DFT results

## Sn2S3Te in P3m1, +2.4% biaxial strain in the (0001) plane
PBE+D3(BJ) results
average volume per atom: 25.2 A^3/atom

## Ba1 O6 Ru2 Sr1 in Imm2, pressure: 5 GPa
PBEsol results
average volume per atom: 12.0 A^3/atom